DFT results

With DFT-PBEsol, we obtain for Pd6S (No. 163) a near-Fermi-level density of states (DOS, window half-width ≈ 0.4 eV) of 0.646 states/eV per atom.
With DFT-PBEsol, we obtain for a Ru-on-Fe substitution (RuFe) in FeCoAs (No. 189) (1 out of 9) an a-axis lattice constant of 5.885 Å, a cell length c of 3.570 Å, a ⟨dNN⟩ (dopant site, 11-fold coordination) of 2.649 Å and a change in cell volume per atom of 1.043 %.
Calculations on a neutral S-on-Sb antisite (SSb) (next to 2 S and 4 Te) in Sb2STe2 (No. 2) (30-atom supercell, referenced to the pure elements) with PET-OMat-S+D3(BJ) (machine-learned potential) yield an energy of formation of 1.0 eV.
Calculations on LaRuIrAs2 (No. 119) with r²SCAN+SOC yield a mean atomic volume of 19 Å3/atom.
Calculations on neutral H in an interstitial position (H_i) in CuFe2S3 (No. 62) (24-atom supercell, referenced to the pure elements) with PET-OMat-S (machine-learned potential) yield an energy of formation of 0.2 eV.
Calculations on V6GeSb (No. 200) with r²SCAN+D3(BJ)+SOC yield a near-Fermi-level density of states (DOS, window half-width ≈ 0.4 eV) of 1.056 states/eV per atom.
With HSEsol, we obtain for CaPd12 (P6/mmm) a near-Fermi-level density of states (DOS, window half-width ≈ 0.4 eV) of 0.844 states/eV per atom.
With DFT (LDA), we obtain for a Zn-on-Al substitution (ZnAl) in Ni2AlO4 (No. 141) (1 out of 4) (remark: doubtful: it includes the strain energy of another functional's geometry) a ΔE_sub of 3.4 eV.
Calculations on TiPd2O6 (No. 162) with DFT (r2SCAN) yield a mean atomic volume of 10 Å3/atom.
With HISS, we obtain for a slab cut parallel to the (11-20) plane of PbTe (lead monotelluride) (thickness: approx. 11 Å) an electron affinity of 4.3 eV.
With r²SCAN+D3(BJ), we obtain for ZrSHBr (No. 160) an E_form of -1.5 eV/atom.
With DFT (r2SCAN), we obtain for a Lu-on-Sc substitution (LuSc) in Sc2Mn3Fe (No. 194) (1 out of 12) (remark: doubtful) a near-Fermi-level density of states (DOS, window half-width ≈ 0.4 eV) of 0.859 states/eV per atom, an electron spin polarization in an energy window around EF of 1.34 %, a net spin magnetic moment per cell of 13.89 μ_B and a maximum atom-resolved spin moment of 2.571 μ_B.